Cr2Ni5Rh intermetallic (I4/mmm, tetragonal) / DFT (r2SCAN) (remark: doubtful: the run may have ended in a false, metastable or unconverged electronic or spin state) / volume: 11.5 A^3/atom
KSbP2O8 (R-3), As substituting for O (4-fold site), 1 in 32 / TASK / total spin magnetic moment of the cell: 1 μB / largest on-site spin moment: 0.424 μB
CoNiCu4 intermetallic (P3m1, trigonal) / BEEF-vdW / total magnetic moment per atom: 0.35 μ_B/atom
HfSnPtSe6 (Cm), sheet, 2 layers / r²SCAN+D3(BJ)-ATM / valence band maximum below the vacuum level: 5.90 eV
(100)-oriented Br1 Cl2 Cs1 Pb1 surface (P4/mbm, tetragonal), 7.7 Å slab / DFT (r2SCAN) / CBM depth below vacuum: 2.97 eV
CuBO2 (I-42d), (110) surface, 15.2 Å film / HISS (remark: doubtful: it includes the strain energy of another functional's geometry) / γ_surf: 0.51 J m-2
VCr4Al intermetallic, thin film exposing the (101) face, thickness ≈ 8 Å, Fe substituted for the outermost Cr / DFT (PBEsol) / total magnetic moment per atom: 0.38 μ_B/atom
Ba4In2O (I41/amd), (001) surface, 22.8 Å film / DFT (r2SCAN) / avg. NN distance rNN: 2.963 Å / geometric slab thickness excluding atomic radii: 21.02 Å / shortest nearest-neighbor distance: 2.680 Å